DFT results

Ti in No. 194, freestanding 1.39-nm-thick (0001)-oriented thin film, number of atomic layers N = 6 / r2SCAN (remark: magnetic here, unlike the bulk, perhaps spuriously; functionals differ widely on its moments) / electronic density of states at the Fermi energy, N(EF) 0.769 states/(eV atom)
W in No. 229, randomly distributed substitutional Zn on W sites, defect-to-lattice-site ratio 3.0:100 / LDA on PBEsol geometries / electronic density of states at the Fermi energy, N(EF) 0.45 states/(eV atom)
intermetallic Al3Hf in No. 139, free-standing wire, 1.15 nm across and running along [100],, D0_22, 24-atom repeat unit (Al18Hf6) / PBEsol on rescaled r2SCAN geometries (remark: partly reconstructed from the ideal cut) / electronic density of states at the Fermi energy, N(EF) 0.566 states/(eV atom)
intermetallic Al3Sc in No. 221, randomly distributed substitutional Ag on Al sites, defect-to-lattice-site ratio 5.8:100, corresponding to 8% of the aluminum positions / r2SCAN on PBEsol geometries / electronic density of states at the Fermi energy, N(EF) 0.30 states/(eV atom)
NiSi2 (nickel silicide) in No. 225, freestanding 1.24-nm-thick (111)-oriented thin film, atomic layers: 12, termination: Si on Ni (both surfaces), as-cut outer layer spacing: 0.78 Å, adsorbate: N (ordered, top surface), coverage: 8 atoms/nm² / PBEsol on rescaled r2SCAN geometries / density of states at the Fermi energy per conductor atom 0.224 states/(eV atom)
Al in Fm-3m, randomly placed Zr atoms on Al sites, 2.9 per 100 lattice sites / LDA on PBEsol geometries / electronic density of states at the Fermi energy, N(EF) 0.42 states/(eV atom)
amorphous-phase VSi2, melt-and-quench model, FM starting guess for the moments / r2SCAN on PBEsol geometries (remark: not fully relaxed; this functional tends to overestimate metals' moments; a learned potential made the glass) / Fermi-level density of states 0.50 states/(eV atom) / energy above the P6222 crystal 0.380 eV/atom
intermetallic CuAl2 in No. 140, randomly distributed substitutional Ti on Al sites, defect-to-lattice-site ratio 11.9:100, corresponding to 18% of the aluminum positions / PBEsol / electronic density of states at the Fermi energy, N(EF) 0.51 states/(eV atom)